We ran HSE06 on a chemically disordered alloy of Y₁.₇₉₂In₀.₂₀₈O₃ (space group #206) and found that its calculated E_gap is 4.98 eV.
We ran r²SCAN on barium tetratitanate (BaTi₄O₉) (space group #59) and found that its calculated E_gap is 3.23 eV. When it is measured, the band gap is 3.7 eV.